Calculated properties

| Compound | System | Theory | IAO charge on Te [e] | Average HO₂ ligand charge (IAO) [e] | Mean q_IAO per OH ligand [e] | Mean q_IAO per oxo ligand [e] | Charge of the most positive hydrogen atom in the intrinsic atomic orbital basis [e] |
|---|---|---|---|---|---|---|---|
| aqueous species TeO₂(HO₂)₂(OH)₂²⁻ | octahedral, singlet, ligand bound by 2 O, protonated at O ×2; ligand, in any protonation state: peroxide | ωB97M-V/SMD//B3LYP-D4 with no outer waters | 2.71 | -0.71 | -0.54 | -1.11 | 0.399 |